Calculated properties

Pd4AuIn (space group C2/m), (100) surface, 4.2 Å film by HISS => near-Fermi-level density of states (DOS, window half-width ≈ 0.2 eV) 0.286 states/eV per atom
Ta2SnSe4 (space group Imm2), (100) surface, 3.4 Å film by vdW-DF2 (remark: doubtful) => near-Fermi-level density of states (DOS, window half-width ≈ 0.2 eV) 0.675 states/eV per atom
ZrRh5Al4 (space group P4/mmm), (110) surface, 8.4 Å film by HISS => near-Fermi-level density of states (DOS, window half-width ≈ 0.2 eV) 0.396 states/eV per atom
LaRh2SbAs (space group P4/nmm), (100) surface, 8.8 Å film by vdW-DF-C09 => near-Fermi-level density of states (DOS, window half-width ≈ 0.2 eV) 0.601 states/eV per atom
AgZn4 (space group Immm), (110) surface, 9.2 Å film by WC => near-Fermi-level density of states (DOS, window half-width ≈ 0.2 eV) 0.291 states/eV per atom
Pt<sub>4</sub>AuCu (space group P4/mmm, #123), (1 1 0) facet, 7.8 Å thick film by DFT-PBEsol => near-Fermi-level density of states (DOS, window half-width ≈ 0.2 eV) 1.218 states/eV per atom
MgLaPdAg (space group R3m, #160), (11-20) facet, 7.0 Å thick film by DFT-PBEsol => near-Fermi-level density of states (DOS, window half-width ≈ 0.2 eV) 0.516 states/eV per atom
ordered BaSn<sub>0.5</sub>Ge<sub>0.5</sub> (space group Amm2, #38), (0 1 0) facet, 10.3 Å thick film by PBEsol+D3(BJ) => near-Fermi-level density of states (DOS, window half-width ≈ 0.2 eV) 0.772 states/eV per atom
PtNiO<sub>2</sub>, (11-20) surface slab, ~7 Å thick, indexed on the ordered crystal's axes, outermost Ni replaced by Cr by DFT-r2SCAN => near-Fermi-level density of states (DOS, window half-width ≈ 0.2 eV) 0.379 states/eV per atom, spin polarization P close to the Fermi level 59.60 %
Mn<sub>2</sub>CoNi (space group I-4m2, #119) by DFT-r2SCAN (remark: doubtful: it relaxed to a cell whose proportions differ from the given one's by over 8%) => near-Fermi-level density of states (DOS, window half-width ≈ 0.2 eV) 0.795 states/eV per atom, mean carrier speed at the Fermi energy 3.346 10⁵ m/s, spin polarization P close to the Fermi level -52.04 %, maximum atom-resolved spin moment 3.670 μB
Zr<sub>6</sub>CuTe<sub>2</sub> (space group P-62m, #189), (10-10) facet, 6.6 Å thick film by r²SCAN+SOC => near-Fermi-level density of states (DOS, window half-width ≈ 0.2 eV) 1.347 states/eV per atom
TaPd<sub>5</sub>Zn<sub>4</sub> (space group P4/mmm, #123) by r²SCAN+SOC => near-Fermi-level density of states (DOS, window half-width ≈ 0.2 eV) 0.320 states/eV per atom
Sc<sub>4</sub>CS<sub>3</sub> (space group I4/mmm, #139) by HISS => near-Fermi-level density of states (DOS, window half-width ≈ 0.2 eV) 0.293 states/eV per atom
ScHfSn (space group P4/nmm), (100) surface, 6.3 Å film by HISS => near-Fermi-level density of states (DOS, window half-width ≈ 0.2 eV) 0.775 states/eV per atom
Ag<sub>8</sub>Al<sub>3</sub> (space group C2/m, #12), (0 0 1) facet, 10.1 Å thick film by r²SCAN+D3(BJ)-ATM+SOC => near-Fermi-level density of states (DOS, window half-width ≈ 0.2 eV) 0.285 states/eV per atom
Hf4MoPd (space group P4/mmm), (110) surface, 7.0 Å film by DFT-r2SCAN => near-Fermi-level density of states (DOS, window half-width ≈ 0.2 eV) 0.981 states/eV per atom